Calculated properties

## Ag4I3Br (Pm-3m)
SevenNet-0 (machine-learned potential) results
E_f: -0.33 eV/atom

## CuAl2-type In2Ag(101) surface, t_film = 8.7 Å
DFT (PBEsol) results
calculated E_gap: 0.00 eV
experiment: bulk In2Ag (C16, I4/mcm): band gap = 0 eV (a metal, no gap)

## ZnWO4 (C2/c), sheet, 2 layers
DFT (PBE) results
E_vac − E_CBM: 4.35 eV

## Ta3BrCl7, sheet
PET-OMAD-S (machine-learned potential) results
E_f: -1.27 eV/atom

## Sn2ZrS3Se3 (Cm), 2D form, 1L
PBE0@PBE results
remark: doubtful
E_vac − E_CBM: 4.86 eV

## CoFeB2(100) surface (Pmn2_1), t_film = 9.0 Å
DFT (PBE) results
average nearest-neighbor distance: 1.933 Å
height difference between the highest and lowest nuclei in the film: 7.404 Å
shortest interatomic contact: 1.784 Å

## LuVAs2Cl2 (Pm), sheet, 2 layers
r2SCAN+rVV10 results
remark: doubtful
E_vac − E_CBM: 5.36 eV

## rock salt TiN (Fm-3m), neutral N vacancy defect (VN), Ti-rich case, periodic cell with 32 atoms
DFT (PBE) results
remark: doubtful
E_form: -0.92 eV

## HfRu, (110) film, about 9 Å thick, with Ti for the outermost Hf
DFT (PBEsol) results
calculated E_gap: 0.00 eV

## Al3Ga2Sb5(100) surface (C2), t_film = 9.7 Å
PW91 results
E_vac − E_CBM: 3.95 eV

## AlB2P2As (Imm2), (010) surface, 6.9 Å film
PET-OMat-S+D3(BJ) (machine-learned potential) results
surface energy per unit area: 1.32 J m-2

## theta-Al2O3(100) surface, t_film = 5.7 Å
DFT (PBE) results
remark: doubtful: it includes the strain energy of another functional's geometry
surface energy per unit area: 0.60 J m-2
experiment: Al2O3 (phase not stated): mean surface energy = 0.9 J/m²

## hexagonal CdTe, neutral Cd vacancy defect (VCd), 36 atoms/cell
DFT (PBEsol) results
mean radial shift ⟨Δr⟩ of the defect's first neighbours (negative if inward): -0.288 Å
maximum host-atom displacement: 0.315 Å

## AuNb3 (Pm-3n)
AM05 results
N(E) within ~0.4 eV of EF: 1.151 states/eV per atom

## ZrHfCN (R3m), neutral N self-interstitial (N_{i}), 28 atoms/cell
DFT (PBE) results
maximum host-atom displacement: 0.166 Å

## PbFeRu2(110) surface (Fm-3m), t_film = 4.4 Å
PET-OMat-S (machine-learned potential) results
surface energy per unit area: 1.12 J m-2

## Zn2FeNb(110) surface (P4/mmm), t_film = 3.9 Å
DFT (PBEsol) results
N(E) within ~0.2 eV of EF: 0.575 states/eV per atom
spin polarisation in the vicinity of the Fermi level: 20.51 %
largest single-site spin moment (m_max): 2.468 μB

## NiCoSi2(100) surface (Pmn2_1), t_film = 6.3 Å
vdW-DF-C09 results
remark: doubtful: it includes the strain energy of another functional's geometry
surface energy per unit area: 2.59 J m-2

## Cd3SeTe2(010) surface (Imm2), t_film = 6.9 Å
HSE06@PBE results
E_vac − E_CBM: 3.75 eV

## Pb3Y(111) surface (Pm-3m), t_film = 8.5 Å
DFT (PBE) results
remark: doubtful
N(E) within ~0.2 eV of EF: 0.446 states/eV per atom

## TaNbC2 (P3m1), neutral Ta-on-Nb antisite, 36-atom cell, from the pure elements
DFT (PBEsol) results
E_form: -0.07 eV

## In2AsP (P-4m2)
hybrid DFT (HSE06) results
calculated E_gap: 0.67 eV

## moganite (SiO2), (001) slab, t_film = 10.3 Å
AM05 results
remark: doubtful: it includes the strain energy of another functional's geometry
surface energy per unit area: 2.26 J m-2
experiment: SiO2 (phase not stated): mean surface energy = 0.287 J/m² (surface free energy in vacuo)

## orthorhombic CaH2(010) surface, t_film = 7.1 Å
PBE0@PBE results
ionization potential: 5.36 eV